Calculated properties

crystal; case; theory; remark; infrared intensity gained (per cell, as that of one line of the same height) [km/mol]
(2×1)-reconstructed Si(100) surface with each dimer atom capped by a single H; gain peak (mostly the C-H stretch of CH bonded to two C and Ru) in the infrared difference spectrum (after less before, reacting groups only, field normal to the surface, 20 cm-1 line width) of the step Si-H* + Ru(EtCp)(dmpd) → Si-Ru(EtCp)* + Hdmpd (dmpd = 2,4-dimethylpentadienyl), 1.2 nm² cell; r²SCAN+rVV10; "not checked against measurements; the product may have lower forms"; 1.4
α-cristobalite SiO2(101) with a single-silanol density of 4.9 nm⁻²; gain peak (mostly the O-H stretch of hydrogen-bonded OH bonded to Hf and Si) in the infrared difference spectrum (after less before, reacting groups only, field normal to the surface, 20 cm-1 line width) of the step Hf-O-H* + InMe3 → Hf-O-InMe2* + CH4 (earlier: HfCl4 binds at O-H and loses Cl as HCl, then H2O replaces the grafted group's Cl with OH, releasing HCl (three times)), 1.6 nm² cell; r²SCAN+rVV10; "not checked against measurements; the product may have lower forms"; 26
(0001) surface of β-Si3N4 bearing 6.0 NH2 and 6.0 NH per square nanometer; gain peak (mostly the antisymmetric N-H stretch of weakly hydrogen-bonded NH2 bonded to Hf and Si) in the infrared difference spectrum (after less before, reacting groups only, field normal to the surface, 20 cm-1 line width) of the step N-H* + Hf(NMe2)4 → N-Hf(NMe2)3* + HNMe2, 1.5 nm² cell; r²SCAN+rVV10; "not checked against measurements; the product may have lower forms"; 11
Mo(110) with no preadsorbed species; gain peak (mostly the bend of NH bonded to C and two Mo) in the infrared difference spectrum (after less before, reacting groups only, field normal to the surface, 20 cm-1 line width) of the step aniline → NHPh* + H* (aniline dissociates at a bond to H), 1.1 nm² cell; r²SCAN+rVV10; "not checked against measurements; the product may have lower forms"; 1.8